Calculated properties

GGA-PBEsol predicts that Mn1 Se1 (space group R-3m, no. 166) ((0001) in-plane biaxial strain of +1.5%, no out-of-plane cell relaxation) has an average distance from each atom to its closest neighbor of 2.676 Å, a shortest center-to-vertex distance in the Se coordination polyhedron of 2.676 Å and a d_max from Se to its first coordination shell of 2.676 Å.
GGA-PBEsol predicts that Ba1 Cs2 I6 Sn1 (space group P4/m, no. 83) ((001) in-plane biaxial strain of +1%, no out-of-plane cell relaxation) has an average distance from each atom to its closest neighbor of 3.331 Å, a shortest center-to-vertex distance in the I coordination polyhedron of 3.129 Å and a d_max from I to its first coordination shell of 3.390 Å.
GGA-PBEsol gives ferroelectric orthorhombic ZrO2 ((100) in-plane biaxial strain of +2%, no out-of-plane cell relaxation) an average distance from each atom to its closest neighbor of 2.088 Å, a shortest center-to-vertex distance in the O coordination polyhedron of 2.060 Å and a d_max from O to its first coordination shell of 2.298 Å.
GGA-PBE predicts that ordered Hg3P0.5As0.5 (space group P-6m2, no. 187) (cell parameters taken from Ag6PAs) has an average distance from each atom to its closest neighbor of 2.642 Å and an average distance from the Hg site to its first coordination shell of 2.914 Å.